Q: What does rev-vdW-DF2 give for triclinic W2NCl8 (P-1) (-1% biaxial strain in the (001) plane)?
A: The lattice constant a is 6.160 angstrom, the cell length b is 6.222 angstrom, the unit cell dimension c is 6.993 angstrom, the mass density is 4.208 g cm⁻³, the mean nearest-neighbour distance is 2.190 angstrom and the smallest first-neighbour distance of chlorine is 2.271 angstrom.

Q: What does DFT-PBEsol give for trigonal SnSi5C6 (P3m1)?
A: The formation energy from the elements is -0.01 eV/atom.

Q: What does optB88-vdW give for monoclinic Cs4Cr2S5 (Cm)?
A: The net magnetic moment μ is 0.55 Bohr magnetons per atom.

Task: estimate the DFT-PBE result for trigonal Nb5ZrN6 (P-3m1).
Answer: calculated E_gap 0.00 eV

Q: What does rev-vdW-DF2 give for rhombohedral FeCl2 (iron(II) chloride) (R-3m)?
A: The lowest ω_opt(Γ) (< 0 if imaginary) is 147.9 cm-1.

Q: What does PBE+D3(BJ) give for monoclinic Sb4STe5 (Pm)?
A: The formation energy from the elements is -0.14 eV/atom.

Task: estimate the WC result for spinel zinc indate.
Answer: calculated E_gap 1.27 eV

Task: estimate the HSE06@PBE result for GaAl2Sb3 (I-4m2).
Answer: calculated E_gap 1.33 eV

Task: estimate the optB88-vdW result for an ultrathin sheet of GeSe (germanium monoselenide) (-0.8% uniaxial strain in its plane, at right angles to a shortest lattice vector).
Answer: calculated minimum vertical band gap 2.475 eV

Task: estimate the DFT (r2SCAN) result for tetragonal Sn2CdZnO4 (P4/mmm).
Answer: C33 185.8 GPa, C44 35.68 GPa, Poisson's ratio (Voigt–Reuss–Hill average) 0.372, longitudinal wave speed c_L in a polycrystal 4.916 km s⁻¹, transverse sound velocity v_t of the polycrystalline aggregate 2.219 km s⁻¹ and Debye temperature Θ_D from the average sound velocity 309.2 K

Task: estimate the rVV10 result for tetragonal PbZnO2 (P4mm) (remark: doubtful).
Answer: electron effective mass 0.38 m0

Q: What does DFT (r2SCAN) give for orthorhombic SrCu2O3 (Cmmm)?
A: The density of states N(E) averaged over approximately E_F ± 0.2 eV is 0.302 states/eV per atom.

Task: estimate the PBE+D4 result for tetragonal HgZnTe2 (P-4m2) (-2.25% uniaxial strain along [110], other dimensions held) (remark: without LO-TO splitting).
Answer: highest Γ-point phonon frequency 154 cm-1

Task: estimate the DFT (r2SCAN) result for orthorhombic TaCoIr (Imma).
Answer: density of states N(E) averaged over approximately E_F ± 0.2 eV 0.996 states/eV per atom, DOS spin polarization near E_F -22.73 % and largest local magnetic moment (spin contribution) 1.537 μ_B

Task: estimate the PET-OMat-S (machine-learned potential) result for rhombohedral Ga4As3 (R-3m).
Answer: average volume per atom 20.0 Å³ per atom

Task: estimate the DFT-PBEsol result for trigonal FeCo3Pt2 (P3m1).
Answer: average volume per atom 12.4 Å³ per atom